DFT (PBEsol) gives BaMg$_2$Cd$_2$ [I4/mmm] a density of 4.81 g/cm³ and a states at Fermi level of 0.70 per eV per atom. r2SCAN meta-GGA predicts that K$_2$BaNb$_2$O$_7$ [I4/mmm] has a density of 4.81 g/cm³, an energy above competing phases of -27 meV/atom and a cohesive energy of 5.92 eV/atom. r2SCAN meta-GGA predicts that Pd$_4$SiTe [P4/mmm] has a density of 9.07 g/cm³, an energy above competing phases of 89 meV/atom, a cohesive energy of 4.34 eV/atom and a states at Fermi level of 0.51 per eV per atom. r2SCAN+rVV10 predicts that K$_4$SrU$_3$O$_{12}$ [Im$\bar{3}$m] has a density of 5.86 g/cm³, an energy above competing phases of -6 meV/atom and a cohesive energy of 5.96 eV/atom. r2SCAN+rVV10 predicts that NiZrSe$_2$ [P3m1] has a density of 6.62 g/cm³, an energy above competing phases of 62 meV/atom and a cohesive energy of 5.19 eV/atom. r2SCAN+rVV10 gives ZrTiS6 [Pm] a density of 3.48 g/cm³, an energy above competing phases of 17 meV/atom and a cohesive energy of 4.95 eV/atom. r2SCAN+rVV10 predicts that CaSiS$_3$ [Cmce] has a density of 2.34 g/cm³ and a cohesive energy of 4.69 eV/atom. r2SCAN+rVV10 gives AgCuO$_2$ [C2/m] a density of 7.28 g/cm³, an energy above competing phases of 32 meV/atom, a cohesive energy of 3.77 eV/atom and a states at Fermi level of 0.15 per eV per atom. r2SCAN meta-GGA gives Y$_3$AlS$_6$ [R3] a density of 3.50 g/cm³ and a cohesive energy of 5.40 eV/atom. r2SCAN meta-GGA gives Rb$_2$LiNbO$_4$ [Cmc2$_1$] a density of 3.77 g/cm³, an energy above competing phases of 7 meV/atom and a cohesive energy of 5.05 eV/atom. In the lab, TlAlF4 (P4/mmm) shows a density of 6.09 g/cm³ (tetragonal). r2SCAN+rVV10 gives TlAlF$_4$ [P4/mmm] a density of 6.19 g/cm³ and a cohesive energy of 4.89 eV/atom. r2SCAN+rVV10 gives CdCl [Immm] a density of 4.40 g/cm³, an energy above competing phases of 74 meV/atom and a cohesive energy of 2.32 eV/atom. r2SCAN+rVV10 gives PbIBr [Pnma] a density of 7.00 g/cm³, an energy above competing phases of 6 meV/atom and a cohesive energy of 2.90 eV/atom. r2SCAN+rVV10 predicts that Cs$_3$AgAuI$_5$ [Cc] has a density of 5.29 g/cm³ and a cohesive energy of 2.77 eV/atom. DFT (PBEsol) gives Ti$_4$CuInC$_2$ [P$\bar{6}$m2] a density of 5.99 g/cm³ and a states at Fermi level of 0.91 per eV per atom. PBE+D3 gives YSbI$_6$ [P312] a density of 4.91 g/cm³.